{"formula": "Al", "sg": "Fm-3m, No. 225", "case": "cleavage through a sheet of Sc on Al sites in the (111) plane, 3.63 Sc per nm² or 1 per 4 primitive cells of the plane, neutral cell, cut between atomic planes 2.30 Å apart", "xc": "r²SCAN", "remark": "not checked against measurements", "change in rigid work of separation per Sc atom relative to the pure crystal [eV]": 0.07, "ideal cleavage strength (rigid separation) [GPa]": 13.5, "relative change in peak traction with respect to the pure crystal [%]": -0.8}
{"formula": "Cu", "sg": "Fm-3m, No. 225", "case": "cleavage through a sheet of Sc on Cu sites in the (111) plane, 4.52 Sc per nm² or 1 per 4 primitive cells of the plane, neutral cell, cut between atomic planes 2.06 Å apart", "xc": "r²SCAN", "remark": "not checked against measurements", "change in rigid work of separation per Sc atom relative to the pure crystal [eV]": -0.36, "ideal cleavage strength (rigid separation) [GPa]": 19.9, "relative change in peak traction with respect to the pure crystal [%]": -10.5}